formula; symmetry; theory; elastic Debye temperature θD [K]
MgSc2Se2Te2; #5; r2SCAN; 156.3
MgZn3Te4; #115; vdW-DF-cx; 193.8
La2BiSbO4Te2; Amm2; PBEsol; 260.3
WN; Pnma; r2SCAN; 566.2